DFT results

Formula, Space group, Case, Theory, Remark, Result
orthorhombic GaAl3N2Sb2, Cmm2, "S atom occupying a Sb lattice site, 1 of 8 replaced", r2SCAN meta-GGA, -, unit cell dimension a 6.387 Å; lattice parameter b 8.231 Å; c lattice constant 5.558 Å; average nearest-neighbor distance at the 5-coordinate dopant site 2.615 Å; per-atom volume change ΔV/V_0 -3.299 %
monoclinic Ga3Al2PAs4 (010) surface, Cm, film 4.0 angstroms in thickness, r2SCAN meta-GGA, -, electron affinity 3.60 eV
tetragonal Y2Sc4Ge3O2, I4/mmm, "neutral Y vacancy, 33-atom supercell, referenced to the pure elements", PET-OMat-S (machine-learned potential), -, energy of formation 2.91 eV
triclinic Al2Ga2PAs2Sb, P1, -, GFN1-xTB (tight binding), -, "arithmetic mean of the Voigt and Reuss shear moduli 28.43 GPa; Young's modulus E in the Hill approximation 74.30 GPa; highest zone-center phonon frequency of the computed cell 388.5 cm-1; Ga4PAs2Sb–Al4PAs2Sb mixing energy (I-4 endmembers as reference) -35.45 meV per atom; ν_VRH 0.307; hardness (Vickers, empirical estimate) 4.293 GPa"
Rb2CaBr4, C2/m, "(100) surface, 12.2 Å film", HISS, -, electron affinity 1.37 eV
YTiSi2O7, C2, -, HSEsol, -, calculated HOMO-LUMO gap 3.102 eV; largest on-site spin moment 0.776 μ_B
Cr23C6, Fm-3m, "V substituting for Cr (12-fold site), 1 in 23", MS0, -, density of electronic states g(E) within roughly 0.4 eV on either side of the Fermi level 0.718 states/eV per atom
orthorhombic SrY2O4, Cmcm, -, HSE06 hybrid DFT, -, formation energy from the elements -3.43 eV atom⁻¹
B2NP, Pmc21, "(110) surface, 12.5 Å film", PBEsol+D3(BJ), -, ionization energy 5.14 eV
triclinic Pd2Ag5, P-1, "neutral Ag vacancy (next to 6 Ag and 6 Pd), 28 atoms/cell", HISS, -, density of electronic states g(E) within roughly 0.4 eV on either side of the Fermi level 0.200 states/eV per atom
corundum-type In2O3, -, "Cu atom occupying an In lattice site, 1 of 12 replaced", HSE06 hybrid DFT, -, unit cell dimension a 5.451 Å; c lattice constant 14.46 Å; average nearest-neighbor distance at the 6-coordinate dopant site 2.046 Å; per-atom volume change ΔV/V_0 -2.186 %
tetragonal NbIr2 (001) surface, I4_1/amd, film 18.0 angstroms in thickness, r2SCAN meta-GGA, -, avg. NN distance r_NN 2.721 Å; separation of the film's two opposite outermost atomic planes 16.02 Å; minimum interatomic distance 2.692 Å
monoclinic Nb2IrSi2, C2/m, "Bi atom occupying a Si lattice site (next to 1 Ir, 7 Nb and 1 Si), 1 of 12 replaced", PET-OMAD-S (machine-learned potential), -, ΔE_sub 2.89 eV
TiTa5, P21/m, "(100) surface, 10.7 Å film", r2SCAN meta-GGA, -, calculated E_gap 0.00 eV
tetragonal Nb5S2 (110) surface, I4/mmm, film 11.8 angstroms in thickness, BLYP, -, density of electronic states g(E) within roughly 0.2 eV on either side of the Fermi level 0.849 states/eV per atom
monoclinic La4GePTe2, P2/m, "neutral Te on the P site, 32 atoms/cell", r2SCAN+SOC, -, density of electronic states g(E) within roughly 0.4 eV on either side of the Fermi level 0.346 states/eV per atom
tetragonal PtAg5, P4/mmm, -, MS-B86bl, -, density of electronic states g(E) within roughly 0.4 eV on either side of the Fermi level 0.388 states/eV per atom
monoclinic GdTaO4, P2/c, "W atom occupying a Gd lattice site, 1 of 4 replaced", r2SCAN meta-GGA, -, total spin moment per cell 24 μ_B; largest on-site spin moment 6.762 μ_B
rhombohedral CaPtAl2 (11-20) surface, R3m, film 4.3 angstroms in thickness, r2SCAN+SOC, -, vacuum work function 2.82 eV
cubic Mg2AuAg, Fm-3m, "Pd atom occupying an Au lattice site, 1 of 16 replaced", DFT-LDA, doubtful: it includes the strain energy of another functional's geometry, ΔE_sub -0.12 eV
SrScIn, P4/nmm, "(100) surface, 12.3 Å film", DFT-LDA, -, ionization energy 2.72 eV
AuCu2Zn, -, "film, in (110) orientation,, ~9 Å slab cut parallel to {101} of the tetragonal parent structure, with Cd occupying the outermost Au sites", HSE06 hybrid DFT, -, calculated E_gap 0.00 eV
cubic Sc3GaN4, P-43m, -, HSE06 hybrid DFT, -, calculated E_gap 3.29 eV
EuCoGe3, I4mm, "Al substituting for Ge (6-fold site), 1 in 15", GGA-PBEsol, -, ΔE_sub 0.11 eV